DFT results

* AlN(0001) fully covered by NH₂ and NH₃ in a 3:1 ratio, one per top Al site, reaction Ru(tmm)(CO)3 → Ru(tmm)(CO)2* + CO (Ru(tmm)(CO)3 = tricarbonyl(trimethylenemethane)ruthenium), 1.00 nm² cell: rev-vdW-DF2//r2SCAN+rVV10 (remark: r2SCAN+rVV10 missed its lab check on barriers; the polar slab has an unscreened field; the saddle may be that of another motion) activation barrier (from the adsorbed state) 1.77 eV, transition-state energy (relative to the separated reactants) 1.33 eV
* two-atom system of uncharged Br and Tl in free space, lowest electronic state found, spin-unrestricted: scalar-relativistic r2SCAN expectation value of S² (0.8 Å apart) 0.00, expectation value of S² (0.9 Å apart) 0.00, expectation value of S² (1 Å apart) 0.00, expectation value of S² (1.1 Å apart) 0.00, expectation value of S² (1.2 Å apart) 0.00, expectation value of S² (1.3 Å apart) 0.00
* Ni substituting for Al at the coincidence interface of NiAl(110) with two sheets of graphene, one antisite atom per 1.04 nm², matched at 9:20 surface cells, rotated by 30°, graphene strained by 0.8% and -1.2%: RPBE+D4 (remark: not checked against measurements; an idealized interface, with no sites tried inside the graphene) segregation energy from a substitutional site in bulk NiAl (negative if bound) (most stable site) 0.11 eV
* amorphous InGaZnO4 (cooled at 270 K/ps), O atom (bonded to 2 In and 1 Ga; 2.42 Å from the defect) at interstitial H (charge -1; as H on metal; nearest metals In at 1.9 Å, In at 1.9 Å, Zn at 2.9 Å, Ga at 3.1 Å and Zn at 3.7 Å): r²SCAN (remark: such values missed their lab check; a learned potential made the glass; usually not the lowest form at this charge) quadrupole coupling C_Q of ¹⁷O 4.69 MHz, field-gradient asymmetry η 0.54
* (2×1)-reconstructed Ge(100) surface with each dimer capped by one OH and one H and all OH on the same side of the row, gain peak (mostly the symmetric C-H stretch of CH3 bonded to N) in the infrared difference spectrum (after less before, reacting groups only, field normal to the surface, 20 cm-1 line width) of the step O-H* + Hf(NEtMe)4 → O-Hf(NEtMe)3* + HNEtMe, 1.3 nm² cell: r2SCAN+rVV10 (remark: not checked against measurements; this method's intensities are noisy on Si and Ge, and weak ones by twofold or more; the product may have lower forms) infrared intensity gained (per cell, as that of one line of the same height) 150 km/mol
* gas-phase reaction Y(NMe2)3 → YH(NMe2)2 + MeN=CH2: transition-state theory on ωB97M(2)//PBE0-D3(BJ) (remark: not checked against measurements; the saddle lies below the separated products) log10 of the high-pressure rate constant in s⁻¹ (200 °C) -1.8, log10 of the high-pressure rate constant in s⁻¹ (300 °C) 1.8, log10 of the high-pressure rate constant in s⁻¹ (400 °C) 4.4
* HfZrO4 (space group Pc), Mg on Hf's site next to a vacancy of O, polar orthorhombic phase, Hf and Zr in alternate (001) planes, charge -2, on the O site with 2 Hf at 2.13 to 2.25 Å and 2 Zr at 2.13 to 2.26 Å, atom: O with 2 Zr at 2.06 to 2.22 Å, 1 Hf at 2.21 Å and 1 Mg at 2.22 Å, 2.2 Å from the defect: HSE06 ΔSCF on r2SCAN geometries (remark: such values missed their lab check) core-level O 1s binding-energy shift (relative to the same site in the perfect crystal) -0.80 eV, core-level O 1s binding-energy shift (relative to the mean over O's sites in the perfect crystal) -0.55 eV
* Cu (space group Fm-3m, No. 225), He bound to a monovacancy, vacancies in equilibrium, under 1 bar of He, if no compound forms: PBEsol on rescaled r2SCAN geometries (remark: not checked against measurements) log10 of the solubility in He atoms per host atom (100 °C) -44.0, log10 of the solubility in He atoms per host atom (400 °C) -27.0, log10 of the solubility in He atoms per host atom (800 °C) -19.1
* an O vacancy with added Cl near the interface of amorphous Al2O3 on amorphous InGaZnO4, 1.2 Å into the amorphous Al2O3 from interface 1: HISS (remark: one site in one model; shallow levels aren't counted; includes a wider rearrangement of the stack) stable charge across the gap of amorphous InGaZnO4 1 e
* α-cristobalite SiO₂(101) slab bearing 4.9 single silanols (≡Si-OH) per square nanometer of surface, band of the torsion of OH bonded to Si (one mode per cell) at the reacting site after the step O-SiH3* + H2O → O-SiH2(OH)* + H2 (earlier: SiH3(NiPr2) binds at O-H and loses NiPr2 as HNiPr2), 1.6 nm² cell: r2SCAN+rVV10 (remark: such values missed their lab check in r2SCAN+rVV10; the product may have lower forms; less sure, as it couples to atoms that were held) harmonic wavenumber 610 cm-1, harmonic wavenumber with D in place of H 457 cm-1
* cleavage of the Si–O bond by aqueous H₂F₃⁻ in the Si(OH)F₂-OSiH₃ cluster model of SiO₂, 3 further explicit waters, etchant at 1 mol/L, an alternative to the lowest path found, associative path: r2SCAN-D4/SMD//B3LYP-D4 (remark: this method missed its lab check) Gibbs energy barrier at 25 °C (largest rise from the reactants or any minimum reached first) 30.8 kJ/mol
* Ba₃Ge₅ (space group Cmcm, No. 63), r2SCAN structure, axes b < a < c: r2SCAN with spin–orbit coupling mean Fermi velocity 3.58 ×10⁵ m/s